Compound & Symmetry & Theory & Result \\
\hline
YBi2Cu3O4Cl & P4mm & r²SCAN+rVV10 & theoretical density 7.73 g cm⁻³; energy relative to competing phases 152 meV per atom; E$_{coh}$ 4.67 eV/atom; N(E$_F$) 0.12 per eV per atom \\
triclinic CsAg$_2$VSe$_3$S & P1 & DFT (r2SCAN) & theoretical density 4.26 g cm⁻³; energy relative to competing phases 12 meV per atom; E$_{coh}$ 3.47 eV/atom \\
rhombohedral CoZr$_{16}$Br$_{31}$ & R3m & r²SCAN+rVV10 & theoretical density 5.58 g cm⁻³; energy relative to competing phases 63 meV per atom; E$_{coh}$ 4.47 eV/atom \\
Sr4MgSiTe2Se & P4/nmm, No. 129 & r²SCAN+rVV10 & theoretical density 4.25 g cm⁻³; energy relative to competing phases 39 meV per atom; E$_{coh}$ 4.02 eV/atom; N(E$_F$) 0.03 per eV per atom \\
tetragonal Ca$_3$Ga$_2$Te$_2$O$_{12}$ & I4$_1$/acd & DFT (r2SCAN) & theoretical density 4.76 g cm⁻³; energy relative to competing phases 29 meV per atom; E$_{coh}$ 4.81 eV/atom \\
orthorhombic Ca$_2$HgGa & Pmc2$_1$ & revTPSS & theoretical density 5.47 g cm⁻³; N(E$_F$) 0.58 per eV per atom \\
monoclinic PtGe$_2$O$_6$ & P2$_1$/c & DFT (r2SCAN) & theoretical density 8.18 g cm⁻³; energy relative to competing phases -1 meV per atom; E$_{coh}$ 4.81 eV/atom \\
CrNb5Se8 & Pm & DFT (r2SCAN) & theoretical density 6.22 g cm⁻³; energy relative to competing phases 56 meV per atom; E$_{coh}$ 4.94 eV/atom; N(E$_F$) 0.38 per eV per atom \\